{"formula": "CaSc2FeO6", "sg": "R-3, #148", "xc": "LDA", "remark": "doubtful: it includes the strain energy of another functional's geometry", "formation energy [eV/atom]": -3.10}
{"formula": "stannite BeCu2SnSe4", "xc": "r²SCAN", "formation energy [eV/atom]": -0.48}